VPbAsO₆(112̄0) (P312, no. 149), 10.0 Å film by SevenNet-0 (machine-learned potential) -> γ_surf 0.3 J m⁻²
CuPbF₄(010) (C2/m, no. 12), 8.6 Å film by DFT-r2SCAN (remark: doubtful: it includes the strain energy of another functional's geometry) -> γ_surf 0.5 J m⁻²
HfBaS₃(101̄0) (R3̄c, no. 167), 6.1 Å film by PET-MAD-S 1.6 (machine-learned potential) -> γ_surf 0.8 J m⁻²
Sn₂RhLa(001) (Cmcm, no. 63), 4.6 Å film by HSE12 (remark: doubtful: it includes the strain energy of another functional's geometry) -> γ_surf 1.1 J m⁻²